DFT results

the W vacancy on Si-terminated C11b WSi2(112), top atoms shifted to the lowest form found in the cut's own cell
functional: RPBE + transition-state theory with r²SCAN vibrations
remark: the same calculation in r2SCAN missed its lab check on pure metals' adatoms; its lowest form is Si vacancy plus W vacancy plus Si adatom; a lower path may exist; may depend on the cell's size; this form of the face wouldn't be stable in equilibrium
log10 of the defect diffusion coefficient along [11-1] in cm²/s at 300 °C: -37.2